DFT results

compound & symmetry & method & remark & enthalpy of formation [eV per atom] \\
\hline
HfV$_{3}$N$_{2}$ & Amm2, #38 & r²SCAN & - & -1.02 \\
TaRh2Zn & P4/mmm & optB86b-vdW & - & -0.48 \\
ZrMoSe$_{4}$ & Pmmn, #59 & GGA-PBEsol & doubtful: it includes the strain energy of another functional's geometry & -0.87 \\
yttrium scandate & R3c, #161 & SCAN+rVV10 & - & -3.97 \\
GaAl$_{3}$P$_{3}$As & Pm, #6 & LDA & - & -0.54 \\
lanthanum niobate & F-43m, #216 & r²SCAN & - & -3.11 \\
InGaTe$_{2}$ & Cm, #8 & r²SCAN & - & -0.34 \\
MgScAlHfN$_{4}$ & P2/m, #10 & HSE & - & -1.56 \\
chalcopyrite silver aluminum telluride & - & LDA & - & -0.30 \\
Cs2LiAlF6 & P-3m1 & HSE & doubtful: it includes the strain energy of another functional's geometry & -3.33 \\
Ga$_{4}$SnAs$_{2}$Se & I-42m, #121 & GGA-PBEsol & - & -0.24 \\
Zr$_{4}$AgAl$_{3}$ & Pmmm, #47 & rev-vdW-DF2 & - & -0.35 \\
Y$_{2}$CuZnSb$_{2}$O$_{2}$ & P-4m2, #115 & MACE-MPA-0 (machine-learned potential) & - & -1.70 \\
Mo$_{3}$PtGeSi$_{3}$ & P4mm, #99 & r²SCAN+SOC & doubtful: it includes the strain energy of another functional's geometry & -0.07 \\
Ba$_{2}$SrIn$_{2}$As$_{2}$P$_{2}$ & Cm, #8 & r²SCAN+D3(BJ)-ATM+SOC & doubtful: it includes the strain energy of another functional's geometry & -1.03 \\
Ga$_{3}$P$_{2}$As & Imm2, #44 & r²SCAN & - & -0.50 \\
Nb$_{2}$H & C2/m, #12 & PET-OMAD-S (machine-learned potential) & - & -0.18 \\
GaAlAsSb & R3m, #160 & LDA & doubtful: it includes the strain energy of another functional's geometry & -0.25 \\
W$_{2}$Cr$_{3}$Mo & Amm2, #38 & GGA-PBEsol & - & 0.08 \\
Sr3GeO4 & Amm2 & r²SCAN & - & -2.58 \\
Mo$_{3}$W$_{3}$Pt$_{2}$ & R32, #155 & r²SCAN & - & -0.04 \\
La2Ga2Te3Se & Pm & r²SCAN & - & -1.36 \\
SnHgPb$_3$Te$_5$ & No. 160 & GGA-PBEsol & - & -0.28 \\
Ba$_{2}$GaSi & Amm2, #38 & LAK & doubtful: it includes the strain energy of another functional's geometry & -0.42 \\
LaRhSn3 & I4mm & PET-OMAD-S (machine-learned potential) & - & -0.69 \\
BaSr$_{3}$Al$_{8}$ & P3m1, #156 & PET-OMat-S (machine-learned potential) & - & -0.25 \\
Ta2V3Nb & R-3m & LDA & - & -0.01 \\
RhAl$_{3}$ & Pm-3n, #223 & GGA-PBEsol & - & -0.59 \\
Ge$_{7}$Si & R3m, #160 & HSE & - & 0.01 \\
AgAl & P4/mmm & RPA@r²SCAN & - & 0.04 \\
Ni2AuGa & P4/mmm & PET-OMat-S (machine-learned potential) & - & -0.22 \\
YScB4 & Immm & HSE & doubtful: it includes the strain energy of another functional's geometry & -0.73 \\